crystal; space group; system; functional; remark; result
orthorhombic Ni3MnFe; Cmcm; -; PET-OMat-S (machine-learned potential); -; lowest optical phonon at the zone centre (negative if imaginary) 109.3 cm⁻¹
cubic InPt4Ce; F-43m; -1% equibiaxial strain in (001); OFR2; doubtful: the average over energy may be far from the value at the Fermi level itself, and can even change the other way; density of states within about 0.2 eV of the Fermi level 0.816 states/eV per atom
tetragonal AlAg2Ti; P4/mmm; keeping the TiCu2Al lattice; HISS; -; lowest optical phonon at the zone centre (negative if imaginary) 131.1 cm⁻¹
Pb4H6Cl10Si4; P-1; -3.6% uniaxial strain along [100]; r2SCAN+D3(BJ); doubtful; hole mass (harmonic mean over directions) 5.524 m_e
hexagonal CsAs4N3O6; P6/mmm; -; GAM; -; mean electron effective mass 0.45 m_e
tetragonal ordered In0.2Al0.8Sb0.8As0.2; I-4; -; v2-sregTM; -; hole mass (harmonic mean over directions) 0.201 m_e
monoclinic HgZn5O6; C2/m; -; MACE-MPA-0 (machine-learned potential); without LO-TO splitting; highest zone-center phonon frequency 486 cm-1
tetragonal PbZrHf2O8; P-42m; -; AM05; -; volume 11.3 Å³/atom
trigonal AgLi2F3; P-3m1; pressure: 6 GPa; HSE06; -; "onset of strong absorption (10 per μm) 5.752 eV; reflectance at 589 nm 5.163 %; refractive index at 589 nm 1.588; extinction coefficient at 589 nm 0.000; refractive index at 193 nm 1.812; extinction coefficient at 193 nm 0.440"
tetragonal V2KS2O; P4/mmm; -; r2SCAN+SOC; -; net magnetic moment 0.00 μB/atom
tetragonal NiSr3N2O; P4/mmm; +1.5% equibiaxial strain in (001); EV93; -; net magnetic moment 0.00 μB/atom
hexagonal AgSrAs; P-6m2; -; HSE06; -; calculated band gap 0.00 eV
orthorhombic SnAl5Sr4; Amm2; keeping the Sr4Al5Ga lattice; r²SCAN; -; "density of states within about 0.2 eV of the Fermi level 0.451 states/eV per atom; shear modulus (Hill average) 27.31 GPa; Young's modulus (Hill average) 67.38 GPa; Poisson's ratio (Hill average) 0.233; longitudinal speed of sound in a polycrystal 4.848 km/s; transverse speed of sound in a polycrystal 2.859 km/s"
Nb2Ir2GaBi; I-42d; on the lattice of Nb2Co2GaBi; GGA-PBEsol; -; calculated smallest direct gap 0.366 eV
tetragonal ordered Hf0.75Ti0.25O2; P-4m2; -; SevenNet-l3i5 (machine-learned potential); -; formation energy -3.32 eV/atom
Ba3SnTe4; Pmm2; -; GLLB-SC; -; calculated smallest direct gap 1.969 eV